Crystal & Symmetry & Method & ΔH_f [eV/atom] \\
\hline
Re(NH3)2O(OH)2 & P1 & r2SCAN+rVV10 & -0.75 \\
MnN2 & Pa-3 & r²SCAN & -0.19 \\
ZrSbAs & C2/m & r2SCAN+rVV10 & -0.77 \\
PbTiO4 & P21212 & r2SCAN+rVV10 & -2.15 \\
ZnSn2Sb2 & Imma & r2SCAN+rVV10 & -0.04 \\
scheelite-type LuVO4 & I41/a & r²SCAN & -3.23 \\
ScOsO4 & I-4m2 & HSE06 & -2.04 \\
Cu4Si3 & P-4m2 & r²SCAN & 0.00 \\